CaZn2In (space group P4/mmm), on the lattice of CaAu2In by GAM (remark: without LO-TO splitting) -> maximum zone-center phonon frequency (no LO-TO splitting) 206 cm^-1
Si (space group Ia-3), at 8 GPa by WC (remark: without LO-TO splitting) -> maximum zone-center phonon frequency (no LO-TO splitting) 529 cm^-1 [experiment: Si (Fd-3m) at ambient pressure: highest zone-centre phonon = 520 cm⁻¹ (Raman scattering)]
SnAg2MgS4 (space group I-4) by PET-OMAD-S (machine-learned potential) (remark: without LO-TO splitting) -> maximum zone-center phonon frequency (no LO-TO splitting) 342 cm^-1
ordered Sn0.375Ge0.625 (space group Cm), +2% biaxial strain in the (001) plane by DFT (PBEsol) (remark: without LO-TO splitting) -> maximum zone-center phonon frequency (no LO-TO splitting) 247 cm^-1
W2RuNi (space group Pmm2) by PET-OMat-S (machine-learned potential) (remark: without LO-TO splitting) -> maximum zone-center phonon frequency (no LO-TO splitting) 220 cm^-1
La3SbAs2 (space group Immm) by DFT (r2SCAN) (remark: without LO-TO splitting) -> maximum zone-center phonon frequency (no LO-TO splitting) 157 cm^-1
Ga3Tl3SeS2Te3 (space group P1), at 3 GPa by r2SCAN+D3(BJ) (remark: without LO-TO splitting) -> maximum zone-center phonon frequency (no LO-TO splitting) 337 cm^-1
NbTa2ZrB4 (space group Pmm2) by DFT (PBEsol) (remark: without LO-TO splitting) -> maximum zone-center phonon frequency (no LO-TO splitting) 664 cm^-1
AlSc5YN7 (space group R3m), -3% uniaxial strain along [1-100] by DFT (PBEsol) (remark: without LO-TO splitting) -> maximum zone-center phonon frequency (no LO-TO splitting) 678 cm^-1
Zr2Si (space group I4/mcm), +1.6% biaxial strain in the (001) plane by AM05 (remark: without LO-TO splitting) -> maximum zone-center phonon frequency (no LO-TO splitting) 332 cm^-1
ordered Ta0.5Nb0.5Mo (space group Pm) by DFT (PBEsol) (remark: without LO-TO splitting) -> maximum zone-center phonon frequency (no LO-TO splitting) 243 cm^-1
Tl2HgSiSe4 (space group I-42m), -1.5% biaxial strain in the (100) plane by PET-OMat-S (machine-learned potential) (remark: without LO-TO splitting) -> maximum zone-center phonon frequency (no LO-TO splitting) 382 cm^-1